Calculated properties

* CoO₂H (Pmn2₁, No. 31): r2SCAN+rVV10 calculated density 5.65 g/cc, energy relative to the most stable decomposition products 12 meV per atom, cohesion energy 4.54 eV atom⁻¹ [lab value: CoO2H (R-3m): density = 4.72 g/cm³]
* RuNb₂Te₆ (C2/m, No. 12): r2SCAN+rVV10 calculated density 7.33 g/cc, cohesion energy 4.36 eV atom⁻¹, N(E_F) 0.196 per eV per atom
* Zn₂PdNb (C2/m, No. 12): DFT (r2SCAN) calculated density 9.13 g/cc, energy relative to the most stable decomposition products 97 meV per atom, cohesion energy 3.67 eV atom⁻¹, N(E_F) 0.39 per eV per atom
* ε-CoSi: DFT-PBEsol calculated density 6.85 g/cc, energy relative to the most stable decomposition products -147 meV per atom, N(E_F) 0.16 per eV per atom [lab value: density = 6.65 g/cm³ (cubic)]
* CoNiO₂ (R3̄m, No. 166): DFT (r2SCAN) calculated density 6.73 g/cc, energy relative to the most stable decomposition products 63 meV per atom, cohesion energy 4.89 eV atom⁻¹
* Zr₂Te₃F₂ (P6̄m2, No. 187): r2SCAN+rVV10 calculated density 6.12 g/cc, energy relative to the most stable decomposition products 211 meV per atom, cohesion energy 4.96 eV atom⁻¹
* VRu₂O₅ (P2/c, No. 13): r2SCAN+U calculated density 6.54 g/cc, energy relative to the most stable decomposition products 90 meV per atom, N(E_F) 0.27 per eV per atom
* Ta6MnCo9Si2 (P-3m1): DFT (r2SCAN) calculated density 12.66 g/cc, energy relative to the most stable decomposition products 60 meV per atom, cohesion energy 6.01 eV atom⁻¹, N(E_F) 0.82 per eV per atom
* ScZrMn3Ga (P63mc): DFT (r2SCAN) calculated density 6.08 g/cc, energy relative to the most stable decomposition products 30 meV per atom, cohesion energy 4.01 eV atom⁻¹, N(E_F) 0.57 per eV per atom
* Cd3Cr9S16 (P63mc): DFT (r2SCAN) calculated density 4.12 g/cc, cohesion energy 3.91 eV atom⁻¹, N(E_F) 0.269 per eV per atom
* Sr2Al2SiO7 (P-421m): DFT (r2SCAN) calculated density 3.81 g/cc, energy relative to the most stable decomposition products 31 meV per atom, cohesion energy 6.24 eV atom⁻¹
* ZnScNb2N5 (P-1): DFT (r2SCAN) calculated density 5.71 g/cc, energy relative to the most stable decomposition products 138 meV per atom, cohesion energy 5.76 eV atom⁻¹, N(E_F) 0.12 per eV per atom